Simulation summary

With r2SCAN0, we obtain for zinc-blende InP (F-43m) (+2.4% uniaxial strain along [110]) a computed smallest valence-to-conduction band gap at the same k-point of 2.106 eV. Experiment gives unstrained InP (sphalerite, F-43m) a band gap of 1.35 eV (at Γ).